Computed values

formula, space group, case, method, remark, result, experiment
YbFe2, P63/mmc, -, PBEsol, doubtful, electronic DOS in a window of about ±0.4 eV centered on the Fermi energy 3.502 states/eV per atom, -
PuBr3, Cmcm, "sheet, 2 layers", rVV10, doubtful, electronic DOS in a window of about ±0.2 eV centered on the Fermi energy 1.374 states/eV per atom; spin polarization ratio near the Fermi energy 100 %, -
Rh9TaPu2(0001), #164, t_film = 6.8 Å, mBEEF, -, work function Φ 4.0 eV, -
Ru5NiCo2Ge2Si6, #1, -, HSE06, doubtful: it includes the strain energy of another functional's geometry, enthalpy of formation -0.6 eV atom⁻¹, -
PuCs2O2Br4, #12, -, HSE06, -, largest on-site spin moment 2.330 μ_B, -
Pb2Pd, -, "(100) surface slab, thickness ~14 Å, Ge replacing the outermost Pb atoms", r2SCAN+SOC, doubtful, electronic DOS in a window of about ±0.2 eV centered on the Fermi energy 0.598 states/eV per atom, -
HgSe, -, "neutral selenium vacancy (V_Se) in a sheet, calculated in a cell of 32 atoms", r²SCAN, doubtful, E_vac − E_VBM 5.4 eV, -
Ni13V2(001), #2, t_film = 12.3 Å, HSE06, -, calculated band gap 0.0 eV, -
Pt3V2Se5Te5, #8, "ultrathin sheet, layer number N = 1", r2SCAN+rVV10, -, electronic DOS in a window of about ±0.2 eV centered on the Fermi energy 0.238 states/eV per atom; spin polarization ratio near the Fermi energy 20.91 %; largest on-site spin moment 1.390 μ_B, -
ZnMn, #123, -, SOGGA, -, electronic DOS in a window of about ±0.4 eV centered on the Fermi energy 0.762 states/eV per atom; spin polarization ratio near the Fermi energy -55.11 %; largest on-site spin moment 3.167 μ_B, "Mn0.50Zn0.50 (alloy, β1, CsCl type, Pm-3m): ordered moment = 3.4 μB (for Mn, canted, total Mn moment, neutron diffraction)"
Sc4BBrCl4, #12, -, vdW-DF3-opt2, -, electronic DOS in a window of about ±0.2 eV centered on the Fermi energy 0.451 states/eV per atom, -
NbLi2F6(10-10), #162, t_film = 17.1 Å, r²SCAN, "doubtful: a missing or small moment may come from starting with too little spin, or none", work function Φ 2.8 eV, -
CoPt4, #87, -, r²SCAN, -, a-axis length 6.141 Å; c-axis lattice parameter 3.899 Å; ρ 18.96 g/cm^3; average nearest-neighbor distance ⟨d_NN⟩ 2.720 Å; Co–neighbour distance averaged over the 12 closest atoms 2.743 Å, -
LaPSe, #62, -, PBEsol, -, enthalpy of formation -1.5 eV atom⁻¹, -
SnGa8, #139, -, SevenNet-0 (machine-learned potential), -, single-crystal elastic constant C44 1.14 GPa; VRH Poisson's ratio 0.485; polycrystalline longitudinal elastic wave velocity v_l 2.743 km s⁻¹; isotropic aggregate V_S 0.465 km s⁻¹; θ_D^el 58.20 K, -
TcV(110), #221, t_film = 4.2 Å, PBEsol, -, surface energy σ 3.1 J/m^2, -
AuMn4C2As, #187, "neutral carbon vacancy (V_C), calculated in a cell of 32 atoms", r²SCAN, -, average outward displacement of the defect's nearest neighbors 0.057 Å; maximum atomic displacement in the host lattice 0.068 Å, -
Si4GeSn3, #156, -, HSE06, doubtful: it includes the strain energy of another functional's geometry, enthalpy of formation 0.1 eV atom⁻¹, -
Al3IrHf3Si2, #157, -, r²SCAN, -, a-axis length 6.563 Å; c-axis lattice parameter 3.971 Å, -
W2MoS4Te2, Cm, "sheet, 2 layers", r2SCAN+rVV10, doubtful, effective mass of electrons 0.61 m0, -
Bi2CaO4(001), #12, t_film = 18.3 Å, r2SCAN+rVV10, -, surface energy σ 0.4 J/m^2, -
La2AgAuSi2, C2/m, -, PET-OMAD-S (machine-learned potential), -, atomic volume 22 Å^3/atom, -
AuNb2C, #166, -, r2SCAN+D3(BJ)-ATM, -, electronic DOS in a window of about ±0.4 eV centered on the Fermi energy 0.488 states/eV per atom, -
CuSrSi3, #107, "substitutional indium impurity at the silicon site (In_Si) (5-fold site), substitution level 1/27", optB88-vdW, -, electronic DOS in a window of about ±0.4 eV centered on the Fermi energy 0.220 states/eV per atom, -